Simulation summary

the (110) Sr2MgSb2 surface (Cmc2_1) (9.2 Å film) was studied in HSE06, where its surface energy γ equals 0.79 J/m2.
Within PET-OMat-S (machine-learned potential), the (11-20) TlNiGaF6 surface (P312) (10.4 Å film) is found to have a surface energy γ of 0.45 J/m2.
the (110) PdAuIn2 surface (Fm-3m) (7.0 Å film) was studied in rev-vdW-DF2 (remark: doubtful: it includes the strain energy of another functional's geometry), where its surface energy γ equals 0.67 J/m2.
the (100) ordered GaP0.8Sb0.2 surface (I-4) (17.6 Å film) was studied in LDA (remark: doubtful: it includes the strain energy of another functional's geometry), where its surface energy γ equals 1.19 J/m2.